formula  symmetry  case  method  remark  result  observed
LuHBr2  P6_3/mmc, hexagonal  -  rev-vdW-DF2  -  hole mass (harmonic mean over directions) 1.176 m_e  -
CsCl-type RhMn  -  -  HSE06 hybrid DFT  -  density of states within about 0.4 eV of the Fermi level 0.675 states/eV per atom; spin polarisation near the Fermi level 47.84 %; largest spin moment on one atom 4.096 μB  RhMn (tetragonal CuAu (L1_0) type, P4/mmm): ordered moment 2.3 μB (for Mn, 77 K, neutron diffraction)
ordered Cs0.5K0.5BaSb  P-3m1, trigonal  1 + 1 superlattice  DFT (PBEsol)  doubtful  mean electronic relative permittivity 9.947; long-wavelength refractive index (mean over directions) 3.154  -
ordered Zr0.5Ti0.5Ge2  F222, orthorhombic  1 + 1 superlattice  DFT (PBEsol)  -  volume 16.6 Å³/atom  -
BaSiGe  P2/m  1 + 1 superlattice  DFT (PBEsol)  -  formation energy -0.47 eV/atom  -
AuPt8NiRu2  Pmm2, orthorhombic  1 + 1 superlattice  PET-OMat-S (machine-learned potential)  -  volume 15.2 Å³/atom  -
Ni3Ti2  Cmcm, orthorhombic  -  r2SCAN meta-GGA  -  volume 12.6 Å³/atom  -
ordered Hf0.5Ti0.5Te2  C2/m, monoclinic  -  rev-vdW-DF2  -  density of states within about 0.4 eV of the Fermi level 0.453 states/eV per atom  -